| formula | symmetry | system | theory | remark | result |
|---|---|---|---|---|---|
| Pt2Al3 | P-3m1 | r²SCAN geometry | LAK | - | Fermi velocity averaged over the Fermi surface 10.9 ×10⁵ m/s |
| ZnInGaO4 (indium gallium zinc oxide) | R3m | point defect Fe_i, ordered structure, charge state +3, 5 unpaired electrons, phonon-carrier scattering neglected, defect concentration 1×10²⁰ cm⁻³, directionally averaged | r²SCAN + T-matrix and Boltzmann transport | this method missed its lab check on dopants that give free carriers; the defect's scattering is probably a little low; leaves out scattering by the defect's spin or reorientation; the real, disordered material conducts heat much less well | 300 K lattice thermal conductivity with phonon MFPs boundary-limited to 20 nm 4.19 W/m·K; 300 K lattice thermal conductivity with phonon MFPs boundary-limited to 100 nm 6.46 W/m·K; 300 K lattice thermal conductivity with phonon MFPs boundary-limited to 1000 nm 10.7 W/m·K |
| Si (Fd-3m) with C on 3.12% of the Si sites (1.5×10²¹ cm⁻³) | - | periodic array of neutral dopants, at the undoped r2SCAN lattice, no spin-orbit coupling | LAK on r²SCAN geometries | not checked against measurements | no. of free carriers per dopant (host conduction or valence band) 0.00 |
| the aqueous cleavage of the Ge-S bond of GeH2(OH)-SGeH3 (a cluster model of GeS2) by OH⁻ | - | 3 further explicit waters, etchant at 1 mol/L, associative path | r²SCAN-D4/SMD//B3LYP-D4 | this method missed its lab check | maximum Gibbs energy rise from the reactants or any minimum to a later transition state at 25 °C 43.8 kJ/mol; common logarithm of the transition-state theory (TST) rate per bond per second in 1 molar etchant at 25 °C 5.1 |
| diamond (carbon) | - | Ge interstitial migration, path: the lowest for long-range travel, charge +2 | DFT (r2SCAN) | a rival form or path lies close; this method missed its lab check | activation volume for migration (positive when the barrier increases with pressure) -0.6 Å³; dE_m/dε for in-plane biaxial strain, (001) plane (ε > 0 in tension, min. over orientations) 9 meV/%; biaxial strain sensitivity of the activation energy for migration, (001) plane, tension positive, signed maximum over orientations 67 meV/%; min. dE_m/dε over orientations (uniaxial stress ∥ [110], tensile ε > 0) -356 meV/%; (∂Em/∂ε)_max over orientations, uniaxial stress along [110], tension positive 372 meV/% |
| amorphous multicomponent oxide with In, Ga and Zn cations in a mole ratio of 3:2:1 | - | O atom (bonded to 3 Ga; 3.18 Å from the defect) at interstitial H (charge +1; as a hydroxyl; nearest metals Ga at 2.4 Å, Zn at 2.5 Å, Ga at 3.1 Å, In at 3.2 Å and Zn at 3.7 Å) | HSE06 on r²SCAN geometries | such values missed their lab check; a learned potential made the glass | NQCC C_Q for ¹⁷O 4.41 MHz |
| hydrogen loss from EtCp on Ir(111) (EtCp_ad → cyclo[C(CHCH3)CHCHCHCH]_ad + H_ad) | - | - | rev-vdW-DF2 | - | C-H bond length in the transition state (breaking bond) 1.39 Å; imaginary frequency of the transition state (magnitude, rigid slab) 546 cm^-1; q_Bader(ads) at the TS -0.02 e; ZPVE correction to the forward barrier height -0.12 eV |
| gas-phase reaction e + Nb(OH)3 → OH⁺ + Nb(OH)2 + 2e | - | - | ωB97M-V//ωB97X-D3(BJ) | not checked against measurements; a ground state's spin is unsure | thermodynamic threshold (T = 0 K) 17.59 eV |
| Ge (germanium) | - | point defect Zn_i, at the measured lattice, charge +2, atom: Ge with 4 Ge at 2.47 to 2.52 Å and 1 Zn at 2.56 Å, 2.6 Å from the defect | HSE06 ΔSCF on r²SCAN geometries | such values missed their lab check; one k-point can split like atoms by about 0.3 eV; less sure, as charge may have moved towards the hole | ΔEB(Ge 2p) relative to the perfect crystal 0.64 eV |
| SiCl2 on clean Mo(110) | - | molecular adsorption, coverage 0.89 nm⁻² | r²SCAN+rVV10 | at best metastable, as a reacted form is lower in r2SCAN+rVV10 | surface deformation energy 0.13 eV; adsorbate deformation energy 0.25 eV; adsorbate-surface interaction energy relative to the deformed fragments -3.85 eV; nonlocal vdW term of the adsorption energy -0.43 eV; ZPE change on adsorption 0.03 eV; maximum adsorbate vibrational wavenumber (harmonic approximation) 428 cm^-1 |
| the gas-phase dissociative electron attachment e⁻ + Ga(NMe2)3 → Ga(NMe2)2⁻ + NMe2 | - | - | r²SCAN-D4//ωB97X-D3(BJ) | not checked against measurements | thermodynamic threshold (T = 0 K) 1.28 eV |
| SbHBr⁻ + Br dissociation channel of electron attachment to an isolated SbHBr2 molecule | - | - | B2GP-PLYP-D3(BJ)//ωB97X-D3(BJ) | not checked against measurements | thermodynamic threshold (T = 0 K) 1.08 eV |